Hg2Mg2SSe3 in P3m1 was studied in PET-OMat-S+D3(BJ) (machine-learned potential), where its elastic modulus C44 equals 13.46 GPa, its ν_VRH equals 0.370, its longitudinal sound velocity vl (polycrystalline) equals 3.545 km/s, its transverse wave speed cT in a polycrystalline solid equals 1.611 km/s and its Debye temperature from elastic wave velocities equals 180.7 K.

Zn3AgCa2 in R-3m was studied in MACE-MPA-0 (machine-learned potential), where its elastic modulus C44 equals 22.20 GPa, its ν_VRH equals 0.291, its longitudinal sound velocity vl (polycrystalline) equals 3.846 km/s, its transverse wave speed cT in a polycrystalline solid equals 2.087 km/s and its Debye temperature from elastic wave velocities equals 251.5 K.

Within DFT (PBEsol), LaNa2CsCl6 in R3 is found to have an elastic modulus C44 of 6.53 GPa, a ν_VRH of 0.328, a longitudinal sound velocity vl (polycrystalline) of 2.767 km/s, a transverse wave speed cT in a polycrystalline solid of 1.399 km/s and a Debye temperature from elastic wave velocities of 149.8 K.

Within PET-MAD-S 1.6 (machine-learned potential), CuPdHf in I4mm is found to have an elastic modulus C44 of 52.31 GPa and a ν_VRH of 0.319.

Within PET-OMat-S (machine-learned potential), Cu3AsTe4 in I-42m is found to have an elastic modulus C44 of 21.04 GPa, a ν_VRH of 0.365, a longitudinal sound velocity vl (polycrystalline) of 3.516 km/s, a transverse wave speed cT in a polycrystalline solid of 1.618 km/s and a Debye temperature from elastic wave velocities of 180.6 K.

Ti2CuSn in P4/mmm was studied in PET-OMat-S (machine-learned potential), where its elastic modulus C44 equals 87.90 GPa, its ν_VRH equals 0.306, its longitudinal sound velocity vl (polycrystalline) equals 5.049 km/s, its transverse wave speed cT in a polycrystalline solid equals 2.670 km/s and its Debye temperature from elastic wave velocities equals 347.7 K.

ScPdCuSn in F-43m was studied in BLYP, where its elastic modulus C44 equals 40.57 GPa and its ν_VRH equals 0.413.

Within PET-OMAD-S (machine-learned potential), stannite Cu2CdSnSe4 in I-42m is found to have an elastic modulus C44 of 28.10 GPa, a ν_VRH of 0.351, a longitudinal sound velocity vl (polycrystalline) of 3.846 km/s, a transverse wave speed cT in a polycrystalline solid of 1.841 km/s and a Debye temperature from elastic wave velocities of 213.7 K.

Within PET-OMat-S (machine-learned potential), AgCu2B in R3m is found to have an elastic modulus C44 of 36.11 GPa, a ν_VRH of 0.414, a longitudinal sound velocity vl (polycrystalline) of 4.199 km/s, a transverse wave speed cT in a polycrystalline solid of 1.608 km/s and a Debye temperature from elastic wave velocities of 235.4 K.

Within PET-OMat-S+D3(BJ) (machine-learned potential), Al2Ga3As4Sb in R3m is found to have an elastic modulus C44 of 32.08 GPa, a ν_VRH of 0.259, an estimated Vickers hardness (empirical correlation) of 5.421 GPa, a longitudinal sound velocity vl (polycrystalline) of 4.840 km/s, a transverse wave speed cT in a polycrystalline solid of 2.759 km/s and a Debye temperature from elastic wave velocities of 316.1 K.

Within SevenNet-l3i5 (machine-learned potential), CuHfGeSi in P4/nmm is found to have an elastic modulus C44 of 62.27 GPa, a ν_VRH of 0.323, a longitudinal sound velocity vl (polycrystalline) of 4.647 km/s, a transverse wave speed cT in a polycrystalline solid of 2.376 km/s and a Debye temperature from elastic wave velocities of 315.4 K.

Within PET-OMAD-S (machine-learned potential), Cs2HgSnTe4 in I-42m is found to have an elastic modulus C44 of 6.55 GPa, a ν_VRH of 0.268, a longitudinal sound velocity vl (polycrystalline) of 2.110 km/s, a transverse wave speed cT in a polycrystalline solid of 1.188 km/s and a Debye temperature from elastic wave velocities of 117.4 K.

GaAgRhMg in F-43m was studied in HSE06 hybrid DFT, where its elastic modulus C44 equals 61.84 GPa and its ν_VRH equals 0.393.

Within PET-OMat-S (machine-learned potential), HgCs2SiSe4 in I-42m is found to have an elastic modulus C44 of 0.39 GPa, a ν_VRH of 0.387, a longitudinal sound velocity vl (polycrystalline) of 2.156 km/s, a transverse wave speed cT in a polycrystalline solid of 0.925 km/s and a Debye temperature from elastic wave velocities of 95.82 K.

AlPdHf4 in I422 was studied in PET-OMat-S (machine-learned potential), where its elastic modulus C44 equals 34.78 GPa, its ν_VRH equals 0.399, its longitudinal sound velocity vl (polycrystalline) equals 3.539 km/s, its transverse wave speed cT in a polycrystalline solid equals 1.450 km/s and its Debye temperature from elastic wave velocities equals 180.0 K.

Al2Ga2In3As7 in R3m was studied in DFT (PBEsol), where its elastic modulus C44 equals 29.42 GPa, its ν_VRH equals 0.276, its estimated Vickers hardness (empirical correlation) equals 4.974 GPa, its longitudinal sound velocity vl (polycrystalline) equals 4.600 km/s, its transverse wave speed cT in a polycrystalline solid equals 2.558 km/s and its Debye temperature from elastic wave velocities equals 289.9 K.